Calculated properties

## Li8HfO6 (space group R-3), biaxially strained by -0.8% in the (0001) plane
DFT (PBEsol) results
relative change in the (0001) interplanar spacing: 0.474 %

## Ti3SnC4 (space group P-43m)
GFN1-xTB (tight binding) results
G_VRH: 38.11 GPa
isotropic Young's modulus in the Voigt–Reuss–Hill (VRH) scheme: 106.7 GPa
C11: 214.5 GPa
C12: 159.1 GPa
C44: 47.19 GPa